First-principles data

Task: estimate the AMSET (r2SCAN's bands fitted to HSE06's, with spin-orbit coupling) result for lithium magnesium selenide (Li$_{2}$Mg$_{2}$Se$_{3}$) (R$\bar{3}$m) (temperature: 300, bands: hse06, carriers: holes, doping: 19).
Answer: p-type carrier mobility at room temperature computed with AMSET 18 cm2/V·s, AMSET hole mobility along the second-best axis at room temperature 8 cm2/V·s, Fröhlich scattering fraction for holes in the impurity-free crystal at room temperature 98 %, hole POP scattering rate at room temperature (undoped crystal) 129.9 per ps, μ$_{h}$ (p = 10¹⁹ cm⁻³, 300 K, AMSET) 23 cm2/V·s and AMSET electrical conductivity at room temperature for a hole concentration of 10¹⁹ cm⁻³ 37 S/cm